{"compound": "PbNd₃MgSb₃O₁₄", "space_group": "R3̄m, #166", "method": "r2SCAN meta-GGA", "remark": "4f moments left out", "net spin moment [Bohr magnetons per atom]": 0.0}
{"compound": "indium aluminum oxide InAlO₃", "space_group": "R3c, #161", "system": "carriers: electrons", "method": "full matrix elements in PBEsol, on HSE06's bands", "μn computed using full matrix elements [cm²/(V s)]": 220}